crystal; symmetry; case; theory; density of electronic states g(E) within roughly 0.4 eV on either side of the Fermi level [states/eV per atom]
Pt5AlSi; P4/mmm; Zn substituting for Al, 1 in 4; SOGGA11; 0.497